Q: What does r2SCAN give for LaPdZnGe2 in I-4m2?
A: The ΔH_f is -0.77 eV/atom.